Computed values

HSEsol predicts that AlCTi3 (Pm-3m) has a calculated energy band gap of 0.00 eV.
LAK gives GeSnTe2 (P4/mmm) a calculated energy band gap of 0.00 eV.
HSE06 predicts that N3Ta4 (I4/mmm) has a calculated energy band gap of 0.00 eV.
HSE06 predicts that Ga2InN4Y (I-4) ((001) in-plane biaxial strain of -1.2%) has a calculated energy band gap of 2.52 eV.